Calculated properties

We ran PBEsol on AgAlSe2 (R-3m) (remark: without LO-TO splitting) and found that its top zone-centre optical mode is 372 cm⁻¹.

When AlMo5 (Cmmm, #65) is calculated with PET-OMat-S (machine-learned potential), the V/N is 16 Å3/atom.

We ran HSE06 on W3Cr (Cmmm, #65) and found that its E_f is 0.3 eV atom⁻¹.

We ran LDA on MoSi2-type Cr2Al and found that its density of electronic states g(E) within roughly 0.2 eV on either side of the Fermi level is 0.831 states/eV per atom and its Fermi-surface average of vF is 2.797 10⁵ m/s.

When InB6P7 (Imm2, #44) is calculated with r²SCAN+D3(BJ)-ATM, the density of electronic states g(E) within roughly 0.4 eV on either side of the Fermi level is 0.086 states/eV per atom.

We ran HSE06 on HfZrO (P3m1, #156) (remark: without LO-TO splitting) and found that its top zone-centre optical mode is 423 cm⁻¹.

We ran MACE-MPA-0 (machine-learned potential) on Sr2Pb3GeSb3As (Cm, #8) and found that its transverse wave speed cT in a polycrystalline solid is 1.498 km/s and its elastic Debye temperature θD is 154.9 K.

We ran PBEsol on In3AlAs3Bi (R3m) (remark: without LO-TO splitting) and found that its top zone-centre optical mode is 284 cm⁻¹.